Simulation summary

Crystal  Symmetry  System  Functional  Result
AlBN2  Pmn21  pressure: 8 GPa  r²SCAN  lowest optical-branch frequency at the BZ center (negative for an imaginary mode) 296.9 cm^-1; isotropic average of the lattice thermal conductivity tensor at 300 K 90.36 W m⁻¹ K⁻¹; isotopically pure lattice thermal conductivity κ_pure at 300 K, averaged over x, y and z 92.67 W m⁻¹ K⁻¹
diindium selenide  C2/m  in the unit cell of In2Te  GGA-PBEsol  lowest optical-branch frequency at the BZ center (negative for an imaginary mode) 27.41 cm^-1
Ta2W2S7Se  P3m1  -  r2SCAN+rVV10  lowest optical-branch frequency at the BZ center (negative for an imaginary mode) 17.88 cm^-1
Tl2Ga2S3Te  P3m1  pressure: 1 GPa  LDA  lowest optical-branch frequency at the BZ center (negative for an imaginary mode) 18.77 cm^-1
Cu2CdGeTe4  I-42m  +0.8% uniaxial strain along [001]  r²SCAN  lowest optical-branch frequency at the BZ center (negative for an imaginary mode) 44.29 cm^-1
BaPdAlSi2  I4mm  -  HSE06  lowest optical-branch frequency at the BZ center (negative for an imaginary mode) 82.39 cm^-1
yttrium orthoniobate  P2/c  -  GGA-PBEsol  lowest optical-branch frequency at the BZ center (negative for an imaginary mode) 142.6 cm^-1; ⟨ε∞⟩ 4.982; isotropic average of the lattice thermal conductivity tensor at 300 K 6.523 W m⁻¹ K⁻¹; isotopically pure lattice thermal conductivity κ_pure at 300 K, averaged over x, y and z 6.525 W m⁻¹ K⁻¹; directionally averaged long-wavelength refractive index 2.232
LuCoIrGe2  I-4m2  +0.75% biaxial strain in the (001) plane  r²SCAN  lowest optical-branch frequency at the BZ center (negative for an imaginary mode) 89.42 cm^-1